| crystal | symmetry | method | average Bader charge of Zr [e] | average Bader charge of Pd [e] | average Bader charge of Cu [e] | average Bader charge of Al [e] |
|---|---|---|---|---|---|---|
| Al2 Cu3 Pd1 Zr2 | P3m1, trigonal | DFT-r2SCAN | 1.61 | -1.94 | -1.27 | 1.27 |